DFT results

* LaFe2Ge (P63/mmc): HSE06 hybrid DFT (remark: doubtful: it includes the strain energy of another functional's geometry) formation enthalpy -0.02 eV/atom
* AuGaOS (#14): MACE-MPA-0+D3(BJ) (machine-learned potential) formation enthalpy -0.94 eV/atom
* Mo3MnIr4 intermetallic (#65): optPBE-vdW (remark: doubtful: it includes the strain energy of another functional's geometry) formation enthalpy -0.26 eV/atom
* barium iridium nickel oxide Ba2IrNiO6 (#225): DFT (PBEsol) formation enthalpy -1.72 eV/atom
* Pt3Ni2CuAl6 intermetallic (#65): LAK (remark: doubtful: it includes the strain energy of another functional's geometry) formation enthalpy -0.74 eV/atom
* sodium chromium selenide NaCrSe2 (#164): DFT (PBEsol) formation enthalpy -0.77 eV/atom
* Ba5Sr3Ca2Zn2 intermetallic (#107), ordering with I4mm symmetry, 47% of pairs unlike: DFT (PBEsol) formation enthalpy -0.04 eV/atom
* CaAg2PbSSe3 (#1): DFT (PBEsol) formation enthalpy -0.54 eV/atom
* magnesium zinc selenide MgZn5Se6 (#189): WC (remark: doubtful: it includes the strain energy of another functional's geometry) formation enthalpy -0.58 eV/atom
* chromium copper zinc nitride CrCu2ZnN (#123): DFT (PBEsol) formation enthalpy 0.08 eV/atom
* Cu7Au2 intermetallic (#162): vdW-DF-cx (remark: doubtful: it includes the strain energy of another functional's geometry) formation enthalpy 0.04 eV/atom
* TiNbRh6Pb4 (Cmmm): HSE06 hybrid DFT formation enthalpy -0.33 eV/atom
* Sr2Ni4Mg3Zn3 intermetallic (#191): AM05 formation enthalpy -0.08 eV/atom
* BaSiF (#166): vdW-DF-cx (remark: doubtful: it includes the strain energy of another functional's geometry) formation enthalpy -2.15 eV/atom
* AsSeI (#12): DFT-LDA (remark: doubtful: it includes the strain energy of another functional's geometry) formation enthalpy -0.32 eV/atom
* ε-InSe: HSE06+D3(BJ) (remark: doubtful: it includes the strain energy of another functional's geometry) formation enthalpy -0.59 eV/atom; vs expt.: InSe (phase not stated): formation enthalpy = -28.2 kcal/mol (298 K, combustion calorimetry)